Simulation summary

Calculations on the (0 1 1) face of orthorhombic SrAl<sub>2</sub>S<sub>4</sub> (No. 70) (top layer S, then 2 S and S, from the bulk band edges) with hybrid DFT (HSE06) yield an ionization potential (IP) of 7.46 eV.

With hybrid DFT (HSE06), we obtain for the (0 0 1) face of monoclinic CsAuCl<sub>4</sub> (No. 15) (top layer half a plane of Cs, then Cl, from the bulk band edges) an ionization potential (IP) of 7.13 eV.

Calculations on the (1 1 0) face of cubic ZrAuIn (No. 216) (top layer ZrAuIn, then ZrAuIn, from the bulk band edges) with DFT (r2SCAN) yield an ionization potential (IP) of 4.58 eV.

Calculations on the (151) surface of Ba4In2O7 (Cmcm) (ending in half a plane of Ba over InO2, from the bulk band edges) with r²SCAN+rVV10 yield an ionization potential (IP) of 3.10 eV.

With r²SCAN+rVV10, we obtain for the (10-1) surface of Ba2SiSe4 (P21/m) (ending in Ba over Se, from the bulk band edges) an ionization potential (IP) of 4.35 eV.

With hybrid DFT (HSE06), we obtain for the (1 0 1) face of β-BaB<sub>4</sub>O<sub>7</sub> (top layer B<sub>2</sub>O<sub>3</sub>, then BaO<sub>2</sub>, from the bulk band edges) an ionization potential (IP) of 7.20 eV.

With hybrid DFT (HSE06), we obtain for the (010) surface of La8Cu3O16 (P1) (ending in O over LaO, from the bulk band edges) an ionization potential (IP) of 4.36 eV.

Calculations on the (0 1 0) face of monoclinic Sr<sub>2</sub>FeUO<sub>6</sub> (No. 14) (top layer O, then O, from the bulk band edges) with r²SCAN+U yield an ionization potential (IP) of 4.85 eV.